Task: estimate the r²SCAN+rVV10 result for MnFeSbO6 (P42nm).
Answer: computed band gap 1.50 eV

Q: What does r2SCAN give for EuPSe3 (P21/c)?
A: The computed band gap is 0.55 eV.

Task: estimate the r2SCAN result for CuFe2CrS5 (P21/c).
Answer: computed band gap 0.14 eV

Q: What does HSE06 give for BaPbMgF6 (I4mm)?
A: The computed band gap is 6.13 eV.

Q: What does HSE06 give for lithium gadolinium tungstate (LiGdW2O8) (P2/c)?
A: The computed band gap is 5.21 eV.

Task: estimate the HSEsol result for KYTe2 (R-3m).
Answer: computed band gap 1.88 eV

Q: What does HSE06 give for BaLuCuSe3 (Cmcm)?
A: The computed band gap is 1.78 eV.

Task: estimate the HSE06 result for Bi2Hf5S13 (C2/m).
Answer: computed band gap 1.97 eV

Q: What does HSE06 give for Mg2GaTaO6 (R3)?
A: The computed band gap is 5.79 eV.

Task: estimate the r2SCAN result for RhSbO4 (P2/c).
Answer: computed band gap 0.69 eV

Task: estimate the HSE06 result for RbCuZnS2 (I-4m2).
Answer: computed band gap 2.57 eV

Q: What does r²SCAN+rVV10 give for AgC2N3 (P3121)?
A: The computed band gap is 3.48 eV.